Computed values

Formula; Symmetry; System; Functional; Strain energy per atom [meV/atom]; Uniaxial tensile stress (negative in compression) [GPa]
calcium thioaluminate; I422; +1.6% axial strain along [100] at fixed cross-section; PET-OMAD-S (machine-learned potential); 0.892; 0.836